Computed values

Ti5Sn3Si (P6_3/mcm) by r2SCAN → minimum Ti–Si interatomic distance 2.53 Å, NN Ti–Ti separation 2.75 Å, minimum Ti–Sn interatomic distance 2.85 Å
Sc2MgGa (Fm-3m) by r2SCAN → minimum Sc–Ga interatomic distance 2.97 Å, minimum Sc–Mg interatomic distance 2.97 Å
Y3Cu4Sn2Si2 (Immm) by r2SCAN → minimum Cu–Si interatomic distance 2.35 Å, minimum Cu–Sn interatomic distance 2.66 Å, minimum Y–Cu interatomic distance 3.02 Å, minimum Y–Si interatomic distance 3.02 Å
Mn2IrPt9 (P4/mmm) by r2SCAN → minimum Ir–Pt interatomic distance 2.76 Å, minimum Mn–Pt interatomic distance 2.76 Å, NN Pt–Pt separation 2.76 Å
BaC2O4·2H2O (P2_1/c) by r²SCAN+rVV10 → minimum H–O interatomic distance 0.98 Å, minimum C–O interatomic distance 1.25 Å, minimum Ba–O interatomic distance 2.71 Å
Sr2CaAl2Ge2 (Immm) by r2SCAN → NN Al–Al separation 2.50 Å, minimum Al–Ge interatomic distance 2.53 Å, minimum Sr–Ge interatomic distance 3.28 Å, minimum Ca–Al interatomic distance 3.41 Å
Rb4LaCe3S8 (R-3m) by r²SCAN+rVV10 → minimum Ce–S interatomic distance 2.88 Å, minimum La–S interatomic distance 2.91 Å, minimum Rb–S interatomic distance 3.34 Å
Ca2Sc2Bi2S (I4/mmm) by r²SCAN+rVV10 → minimum Sc–S interatomic distance 2.42 Å, minimum Ca–S interatomic distance 2.78 Å, minimum Ca–Bi interatomic distance 3.22 Å
Ti5In6 (Immm) by r2SCAN → minimum Ti–In interatomic distance 2.80 Å, NN In–In separation 2.94 Å
TlPb2Cl6 (P4_2/mnm) by r²SCAN+rVV10 → minimum Tl–Cl interatomic distance 2.81 Å, minimum Pb–Cl interatomic distance 2.84 Å
LiTlZnF4 (P2_1/m) by r2SCAN → minimum Li–F interatomic distance 1.84 Å, minimum Zn–F interatomic distance 1.86 Å, minimum Tl–F interatomic distance 2.70 Å
C10H22O2Sn (P-1) by r²SCAN+rVV10 → minimum H–C interatomic distance 1.09 Å, minimum C–O interatomic distance 1.42 Å, NN C–C separation 1.52 Å, minimum Sn–O interatomic distance 2.13 Å